DFT results

| compound | space group | functional | mean atomic volume [Å³ per atom] |
|---|---|---|---|
| CaSn₃O₁₃P₃ | P2₁/m | DFT (r2SCAN) | 14.0 |